Computed values

Formula, Space group, Theory, Atomic volume [Å³ per atom]
Nb4CuAl, No. 97, PBEsol, 16.3